Simulation summary

When orthorhombic CuAu5In2 [Pbam] is calculated with r2SCAN, the mean Bader effective charge Q_B of Cu is 0.35 e, the mean Bader effective charge Q_B of Au is -0.42 e and the mean Bader effective charge Q_B of In is 0.89 e.